DFT results

HSE06 run on monoclinic Gd2TaNbO8 (P2) finished: theoretical Eg = 5.11 eV
MACE-MPA-0 (machine-learned potential) run on hexagonal Nb6CuAsP (P-6) (remark: doubtful: the cell is unstable against strain in DFT) finished: arithmetic mean of the Voigt and Reuss shear moduli = 56.24 GPa, Young's modulus (Voigt–Reuss–Hill average) = 153.1 GPa, VRH Poisson's ratio = 0.361, longitudinal wave velocity of the polycrystalline aggregate = 5.598 km s⁻¹, polycrystalline transverse sound velocity = 2.610 km s⁻¹, Debye temperature derived from elastic moduli = 345.5 K
r2SCAN+D3(BJ) run on SnGeS2Se2 (P3m1), neutral Se-on-Ge antisite, 24-atom cell, from the pure elements finished: energy of formation = 1.20 eV
SevenNet-l3i5 (machine-learned potential) run on cubic LiTcF6 (Fm-3m), neutral technetium vacancy, 32-atom cell, chemical potentials of the pure elements finished: energy of formation = 16.25 eV
PBEsol+SOC run on MgLaCu2, (10-10) film, about 8 Å thick, with Co for the outermost Cu finished: electronic density of states near the Fermi level (within about 0.2 eV) = 0.828 states/eV per atom, maximum atom-resolved spin moment = 0.902 μB, maximum on-site orbital magnetic moment (absolute value) = 0.058 μB
PBEsol run on chalcopyrite ZnSnAs2 (I-42d), Sc substituting for Zn, 10% Sc finished: theoretical E_gap (HOMO-LUMO) = 0.000 eV
PBEsol run on orthorhombic Pd2B(110) surface (Pnnm), t_film = 10.4 Å finished: electronic density of states near the Fermi level (within about 0.2 eV) = 0.283 states/eV per atom
PET-MAD-S 1.6 (machine-learned potential) run on monoclinic Y2Au2Zn2Hg (C2/m) finished: heat of formation = -0.64 eV atom⁻¹
r²SCAN run on cubic Mg2YAg(110) surface (F-43m), t_film = 7.4 Å finished: work function φ = 3.62 eV
r²SCAN run on trigonal TiNiAl2 (P3m1), neutral oxygen in an interstitial position, supercell of 36 atoms finished: electronic density of states near the Fermi level (within about 0.4 eV) = 0.613 states/eV per atom
HSE06 run on La4Ga2Al (R-3m) (remark: doubtful: it includes the strain energy of another functional's geometry) finished: heat of formation = -0.44 eV atom⁻¹
LDA run on rhombohedral InGa3S4 (R3m), neutral native sulfur interstitial, supercell of 32 atoms finished: theoretical largest eigenvalue gap in the neighborhood of the Fermi level = 0.939 eV, theoretical E_gap (HOMO-LUMO) = 0.939 eV
r²SCAN run on trigonal LaPt4Ni (P-31m), neutral lanthanum vacancy (next to 6 Ni and 12 Pt), supercell of 36 atoms finished: mean radial displacement of the defect's first coordination shell (positive outward) = -0.024 Å, largest displacement of a host atom = 0.141 Å
TM run on VNbCSn (P-6m2), neutral Nb vacancy, 32-atom cell, from the pure elements (remark: doubtful: it includes the strain energy of another functional's geometry) finished: energy of formation = 3.32 eV
GAM run on monoclinic Pb3S2Se(010) surface (C2/c), t_film = 6.3 Å (remark: doubtful: it includes the strain energy of another functional's geometry) finished: E_surf = 0.45 J m-2
vdW-DF-cx run on monoclinic PbCd3Se2Te2 (Pm), neutral native selenium interstitial, 32-atom cell, chemical potentials of the pure elements (remark: doubtful: it includes the strain energy of another functional's geometry) finished: energy of formation = 0.52 eV